RPBE gives W diffusion along the coincidence interface of Mo(001) with TiN(001) (matched at 8:9 surface cells, rotated by 45°, TiN strained by -0.7% and -0.7%) (remark: the same calculation in r2SCAN missed its lab check; an idealized interface) a migration barrier of the pair of substitutional W and a vacancy on Mo sites (along [010]) of 1.85 eV, a migration barrier of the pair of substitutional W and a vacancy on Mo sites (along [-100]) of 1.85 eV, a migration barrier of the W interstitial or interstitialcy (along [010]) of 1.85 eV and a migration barrier of the W interstitial or interstitialcy (along [-100]) of 1.85 eV.